Computed values

HCl on N-precovered Mo(110) (8.0 N/nm²), surface cell area 1.12 nm² by rev-vdW-DF2 (remark: this method missed its lab check on clean surfaces; an adsorbed state may be short-lived; it binds differently on the clean surface) -> ΔΔE_ads vs. clean surface (positive = weaker binding) 0.05 eV
CO2 on O-precovered Ru(0001) (5.9 O/nm²), surface cell area 1.02 nm² by r2SCAN+rVV10//rev-vdW-DF2 (remark: the same calculation in rev-vdW-DF2 missed its lab check on clean surfaces; it binds differently on the clean surface) -> ΔΔE_ads vs. clean surface (positive = weaker binding) 0.25 eV